DFT results

dissociative (e,2e) ionization of gas-phase Fe(CO)2(NO) to NO⁺ and neutral Fe(CO)2 / B2GP-PLYP-D3(BJ)//ωB97X-D3(BJ) (remark: not checked against measurements; the double hybrid and the other functionals disagree; spin-contaminated) / reaction threshold energy from thermochemistry at 0 K 10.36 eV
surface reaction MoCl5(ads) + Al(ads) → MoCl4(ads) + AlCl(ads) on Mo(110) / optB88-vdW//rev-vdW-DF2 (remark: this method puts whole depositions too far uphill) / energy change of the surface reaction, each species adsorbed on its own -1.11 eV
amorphous In-Ga oxide (In:Ga = 1:1), Ga atom (bonded to 4 O; 2.67 Å from the defect) at an O vacancy (charge +2; the missing O was bonded to 1 In and 2 Ga; nearest metals Ga at 1.8 Å, In at 2.3 Å, Ga at 2.7 Å, Ga at 2.8 Å and In at 3.2 Å) / HSE06 on r²SCAN geometries (remark: such values missed their lab check; a learned potential made the glass; includes a lasting rearrangement of the glass) / ⁷¹Ga C_Q -26.5 MHz
amorphous SiO2 with 4.1×10¹⁴ OH/cm², reaction O-H* + SiH(NMe2)3 → O-Si(NMe2)3* + H2 (SiH(NMe2)3 = tris(dimethylamino)silane), 1.45 nm² surface unit cell / optB88-vdW//r²SCAN+rVV10 (remark: not checked against measurements; one patch of a glass that a learned potential made; the slab has a lower form) / ΔE_rxn (separated reactants → adsorbed products) -2.13 eV / reaction energy including product desorption, relative to the separated reactants -2.03 eV / E(separated products) − E(separated reactants), with the surface annealed -2.14 eV / byproduct desorption energy, E_des 0.10 eV
a-InGaZnO (In:Ga:Zn = 2:1:2), In atom (bonded to 6 O; 2.76 Å from the defect) at interstitial H (charge +1; as a hydroxyl; nearest metals Ga at 2.3 Å, Ga at 2.3 Å, Zn at 2.7 Å, In at 2.8 Å and Zn at 3.0 Å) / r²SCAN (remark: not checked against measurements; a learned potential made the glass; without the cell's charged background, about 0.2 eV higher per unit of positive charge; with the core hole its sign may differ) / initial-state In 1s binding energy relative to the average for indium in the defect-free film -0.36 eV / initial-state contribution to the In 1s binding energy shift, referenced to the same atom with no defect present 0.15 eV
uncharged aqueous species [Ni(NO3)2(H2O)4], octahedral, triplet, ligand bound by 2 O; ligand, in any protonation state: nitrate / B3LYP-D4/C-PCM with no outer waters / O-H bond distance (most positive H) 0.971 Å / zero point energy E_ZP 346.5 kJ/mol / Ni coordination number 6
monoclinic HfO2 [P21/c], V_O, q = +1, S = 1/2, 3-fold coordinated O site with a mean Hf–O distance of 2.08 Å, approximate C1 symmetry / PBEsol on HSE06 geometries / total hafnium spin population 0.64 electrons / total oxygen spin population 0.36 electrons
silicon substituted for carbon near the interface of SiO2 with the (11-20) face of 4H-SiC, site coordinated to 4 Si in the 4H-SiC layer, at a distance of 6.8 Å from interface 2 / HISS (remark: one site in one model; the same calculation in HSE06 missed its lab check) / thermodynamic charge-state transition energy (+1/0) measured from the valence band top of 4H-SiC 0.42 eV
Ag cluster with 6 atoms on Ir(111), no reaction with the surface / GGA-PBEsol (remark: the same calculation in r2SCAN+rVV10 missed its lab check) / energy of the heaped or upright form less the flat-lying form 0.56 eV
ScSi [Cmcm], 0.2 at% Sc above stoichiometry / PBEsol + dilute-defect thermodynamics (remark: the same calculation in r2SCAN missed its lab check on diffusion in compounds) / E_a^eff (V_Sc, a axis, 300 °C), formation + migration 6.23 eV / Arrhenius activation energy of D_a for the Sc antisite-vacancy pair at 300 °C, including defect formation and migration 3.36 eV / Q_eff (E_f + E_m) for diffusion via Sc interstitials, ∥ a, 300 °C 4.54 eV / Q_eff (E_f + E_m) for diffusion via Si interstitials, ∥ a, 300 °C 6.30 eV
AlN [P63mc], ordered alloy with Sb on 1 of 8 N sites, wurtzite structure, neutral Al8N7Sb cell of symmetry P3m1, in tension along [0001], other stresses relaxed / RPBE / true tensile stress σ at ε = 9.1% 18.4 GPa
gas-phase reaction GaH2(tBu) → GaH + isobutane / transition-state theory on ωB97M-V (remark: not checked against measurements) / common logarithm of the unimolecular rate coefficient in the high-pressure limit (s⁻¹), 200 °C -13.4 / common logarithm of the unimolecular rate coefficient in the high-pressure limit (s⁻¹), 300 °C -8.8 / common logarithm of the unimolecular rate coefficient in the high-pressure limit (s⁻¹), 400 °C -5.6
aqueous cleavage of the Si-O bond of Si(CH2SiH3)(OH)2-OSiH3 (a cluster model of a low-k film or a silane's monolayer) by HF with H3O⁺, associative reaction path, 1 M etchant as a preformed complex, 3 added explicit waters / ωB97M-V/C-PCM//B3LYP-D4 (remark: this method missed its lab check; the change with temperature is unreliable) / log10 of the Eyring rate constant per bond (s⁻¹) at 80 °C and 1 M preassociated etchant 1.5
gaseous RuO2, 10 Pa diluted in 100 Pa N2 / unimolecular rate theory on ωB97M-V//PBE0-D3(BJ) (remark: this method missed its lab check on main-group rates; the fastest channel needs a change of spin, so may be far slower; spin-orbit coupling is treated only roughly) / log10 of the upper limit to the total single-step unimolecular decomposition rate in s⁻¹ at 100 °C -61.6 / log10 of the upper limit to the total single-step unimolecular decomposition rate in s⁻¹ at 200 °C -46.6 / log10 of the upper limit to the total single-step unimolecular decomposition rate in s⁻¹ at 300 °C -36.8 / log10 of the upper limit to the total single-step unimolecular decomposition rate in s⁻¹ at 400 °C -30.0
a-InGaZnO (In:Ga:Zn = 1:3:2), O atom (bonded to 1 In, 2 Ga and 1 Zn; 2.80 Å from the defect) at an O vacancy holding two H (charge +2; as one H on metal and a hydroxyl; the missing O was bonded to 1 Ga and 3 Zn; nearest metals Ga at 1.7 Å, Zn at 2.1 Å, Zn at 2.2 Å, Zn at 2.7 Å and Ga at 3.0 Å) / HSE06 on r²SCAN geometries (remark: such values missed their lab check; a learned potential made the glass; includes a lasting rearrangement of the glass) / C_Q(¹⁷O) 2.58 MHz
interstitial O in a stack of orthorhombic Hf0.5Zr0.5O2 between TiN(111) electrodes, d = 1.4 Å from the electrode's outermost plane, interface 1, 6.3×10¹³ cm^-2 / r²SCAN (remark: one site in one model; the oxide holds a little charge at the Fermi level; only its sign was checked against measurements) / change in electron barrier height, ΔΦ_B,n (positive = higher EWF) -0.02 eV
amorphous Al2O3 at zero adsorbate coverage, reaction Al* + 3 Hhfac(g) → Al vacancy holding 3 H + Al(hfac)3(g) at a top Al atom (originally bonded to 3 O), surface unit cell of 1.11 nm² / r²SCAN+rVV10 (remark: this method missed its lab check on which materials etch; one patch of a glass that a learned potential made) / overall reaction energy, normalised to the number of atoms removed -4.29 eV
amorphous InGaZnO4 of low density (5.24 g/cm³), In atom (bonded to 5 O; 3.69 Å from the defect) at interstitial H (charge -1; as H on metal; nearest metals Ga at 1.6 Å, Ga at 1.8 Å, Ga at 2.6 Å, Zn at 2.7 Å and Zn at 3.4 Å) / r²SCAN (remark: such values missed their lab check, which had only other elements; a learned potential made the glass; usually not the lowest form at this charge) / C_Q (e²qQ/h) of ¹¹⁵In -253 MHz / EFG tensor asymmetry 0.69
transformation of CH3C(O)OOH plus GeF(GeH3)3 into CH3COOH plus GeF(GeH3)2(OGeH3) under aqueous conditions, 1 molar in pure water, molecules treated as undissociated, explicit solvent omitted / ωB97M-V/SMD//B3LYP-D4 (remark: checked against only a few measurements) / G(products) − G(reactants) at 25 °C -369.7 kJ/mol / reaction electronic energy -372.9 kJ/mol
cubic BAs, Sb_As, neutral defects at 1e20 cm⁻³ / HSE06 (partly with r²SCAN force constants) + T-matrix and Boltzmann transport (remark: the same calculation in r2SCAN missed its lab check) / mean phonon-defect scattering rate τ⁻¹ at 1.5 THz from the force-constant perturbation V_K alone 0.0053 ns⁻¹ / mean phonon-defect scattering rate τ⁻¹ at 2 THz from the force-constant perturbation V_K alone 0.018 ns⁻¹ / mean phonon-defect scattering rate τ⁻¹ at 3 THz from the force-constant perturbation V_K alone 0.16 ns⁻¹ / mean phonon-defect scattering rate τ⁻¹ at 4 THz from the force-constant perturbation V_K alone 1.4 ns⁻¹ / mean phonon-defect scattering rate τ⁻¹ at 6 THz from the force-constant perturbation V_K alone 6.3 ns⁻¹ / mean phonon-defect scattering rate τ⁻¹ at 8 THz from the force-constant perturbation V_K alone 3.4 ns⁻¹
Ti_W–H_ad complex in free-standing monolayer 2H-WSe2 / dielectric-dependent range-separated hybrid r²SCAN / most stable charge state for E_F at midgap -1 e / q_max (stable charge states) 1 e / most negative stable charge state -1 e
Al(CH2CHCH2)I2 adsorbed on Al/Ir-terminated IrAl(110) / detailed balance with unit sticking on optB88-vdW//rev-vdW-DF2 (remark: the same calculation in rev-vdW-DF2 missed its lab check on binding energies) / log10 k_des (s⁻¹) at 200 °C -17.6 / log10 k_des (s⁻¹) at 300 °C -11.2 / log10 k_des (s⁻¹) at 400 °C -6.6
clean Cu(111) surface, surface Cu atom (bonded to 9 Cu, and to Hf of the adsorbate; 0.3 Å below the adsorbate-free surface's top heavy atom) beside intact adsorbed HfBr4, adsorbed at a surface density of 1.14 × 10¹⁴ per cm² / PBEsol ΔSCF on r²SCAN+rVV10 geometries (remark: its lab check passed, but had no case like this) / copper 2p3/2 electron binding energy below the Fermi level after calibration against a single experimental peak 933.34 eV / binding energy offset of the copper 2p3/2 photoemission peak from the substrate's own peak 0.53 eV
interstitial O in amorphous Ga-Zn oxide (Ga:Zn = 5:1), at a site where it rests at charge 0 as a peroxide ion, with O bonded to Ga at 1.90 Å, Ga at 2.23 Å, Zn at 2.36 Å, and O bonded to Ga at 1.96 Å, Ga at 2.08 Å, Fermi level at the conduction band minimum, against ½O2 / HSE (remark: a learned potential made the glass; not checked against measurements, and a related check on crystals missed; one site in one model) / E_form, charge state 0 1.24 eV / E_form, charge state -2 -2.39 eV